Calculated properties

Formula & Space group & System & experiment & Functional & Remark & Result \\
\hline
LaMnSi2 & Cmcm & - & ordered moment = 2.07 μB (TbFeSi2 type, for Mn, neutron diffraction) & r2SCAN & doubtful: the cell isn't fully relaxed & density of states within about 0.2 eV of the Fermi level 0.528 states/eV per atom; spin polarisation near the Fermi level -9.36 %; largest spin moment on one atom 3.279 μB \\
trigonal Pd$_2$In$_3$ & P$\bar{3}$m1, no. 164 & -3% biaxial strain in the (10-10) plane & - & vdW-DF3-opt2 & - & density of states within about 0.2 eV of the Fermi level 0.296 states/eV per atom \\
tetragonal Pt$_5$InGe & P4/mmm, no. 123 & - & - & r2SCAN & - & density of states within about 0.2 eV of the Fermi level 0.434 states/eV per atom \\
trigonal TiCo$_2$NiSi$_5$ & P3m1, no. 156 & - & - & LDA & - & density of states within about 0.2 eV of the Fermi level 0.442 states/eV per atom \\
hexagonal BaFe$_2$Si & P6$_3$/mmc, no. 194 & - & - & LDA & - & density of states within about 0.2 eV of the Fermi level 0.829 states/eV per atom; spin polarisation near the Fermi level 45.99 %; largest spin moment on one atom 0.742 μB \\
hexagonal Re$_2$GaC & P$\bar{6}$m2, no. 187 & - & - & HSE06 & - & density of states within about 0.2 eV of the Fermi level 0.459 states/eV per atom; mean Fermi velocity 5.966 10⁵ m/s \\
orthorhombic VCu$_3$ & Pmmn, no. 59 & - & - & r2SCAN & - & density of states within about 0.2 eV of the Fermi level 0.497 states/eV per atom; energy relative to the P4/mmm structure 89.68 meV/atom \\
tetragonal Co$_3$Ni & I4/mmm, no. 139 & -1% uniaxial strain along [110] & - & r2SCAN & - & density of states within about 0.2 eV of the Fermi level 0.787 states/eV per atom; spin polarisation near the Fermi level -66.47 %; largest spin moment on one atom 1.923 μB; energy relative to the unstrained cell 1.071 meV/atom; uniaxial stress, positive in tension -2.975 GPa \\
trigonal Rh$_3$Zn$_2$Sb & P$\bar{3}$m1, no. 164 & - & - & mBEEF & - & density of states within about 0.2 eV of the Fermi level 0.525 states/eV per atom \\
tetragonal U$_2$OsC$_2$ & I4/mmm, no. 139 & +2.4% biaxial strain in the (001) plane & - & r2SCAN & - & density of states within about 0.2 eV of the Fermi level 0.936 states/eV per atom; largest spin moment on one atom 0.918 μB \\
Mn2Au4Pd3 & C2/m & on the lattice of Mn2Au4Cu3 & - & HSE06 & - & density of states within about 0.2 eV of the Fermi level 0.278 states/eV per atom; spin polarisation near the Fermi level -10.33 %; largest spin moment on one atom 4.481 μB \\
tetragonal Pb$_2$TaO$_4$ & I4/mmm, no. 139 & on the lattice of Ba2TaO4 & - & HSE06 & - & density of states within about 0.2 eV of the Fermi level 0.387 states/eV per atom \\
trigonal TaSn$_2$SSe$_5$ & P3m1, no. 156 & -2.25% biaxial strain in the (0001) plane, other dimensions held & - & r2SCAN+D3(BJ) & - & density of states within about 0.2 eV of the Fermi level 0.242 states/eV per atom; energy relative to the unstrained cell 13.18 meV/atom; mean in-plane stress, positive in tension -4.024 GPa \\
Hf2Ti2Al3 & P6/mmm & +3% uniaxial strain along [1-100], other dimensions held & - & SCAN+rVV10 & - & density of states within about 0.2 eV of the Fermi level 0.472 states/eV per atom; energy relative to the unstrained cell 11.24 meV/atom; uniaxial stress, positive in tension 6.644 GPa \\
Ni7Ga & I4/mmm & - & - & rMS-RPBEl & - & density of states within about 0.2 eV of the Fermi level 0.989 states/eV per atom; spin polarisation near the Fermi level -57.01 %; largest spin moment on one atom 0.671 μB \\
ε1-Cu3Ge & Pmmn & +2.4% uniaxial strain along [010] & - & r2SCAN & - & density of states within about 0.2 eV of the Fermi level 0.260 states/eV per atom; energy relative to the unstrained cell 2.189 meV/atom; uniaxial stress, positive in tension 2.557 GPa \\